Calculated properties

We ran DFT (r2SCAN) on In6SnO7(OH)7 (P1) and found that its crystallographic density Dx is 6.05 g/cm^3, its decomposition energy (negative if stable) is 32 meV atom⁻¹ and its cohesive energy is 4.16 eV/atom.